First-principles data

[HSE06 ΔSCF on r²SCAN+rVV10 geometries] α-cristobalite SiO2(101) with 2.4 OSiMe3 and 2.4 OH per nm², Cl atom (bonded to Sn; Cl-Sn 2.34 Å) of intact adsorbed SnCl4, coverage 0.61 per nm² (remark: its lab check passed, but had no case like this; one of several forms of this termination): core-level Cl 2p3/2 binding energy (from the vacuum level of the adsorbate-free surface, calibrated to one measured line) = 204.05 eV
[ωB97M-V/SMD//B3LYP-D4] wet-etch step in which OH⁻, with N(CH3)4⁺ present, breaks the Si-Si bond of SiF-Si at a corner of a ten-atom silicon cluster terminated by H (cluster model of the (111) Si face), in aqueous solution, 3 further explicit waters, etchant at 1 mol/L, its parts already together, associative path (remark: this method missed its lab check; the change with temperature is unreliable): Gibbs energy barrier at 80 °C (largest rise from the reactants or any minimum reached first) = 53.2 kJ/mol, log10 of the Eyring rate per bond in s⁻¹ (80 °C, 1 mol/L of preassociated etchant) = 5.0